Computed values

BN in P63mc, wurtzite structure, in tension along [10-10], other stresses relaxed
functional: r2SCAN meta-GGA
B-N bond length (most elongated bond of this type) under a tensile strain of 10%: 1.738 Å
B-N bond length (most elongated bond of this type) under a tensile strain of 11.2%: 1.785 Å
B-N bond length (most elongated bond of this type) under a tensile strain of 11.9%: 1.807 Å
B-N bond length (most elongated bond of this type) under a tensile strain of 12.5%: 1.846 Å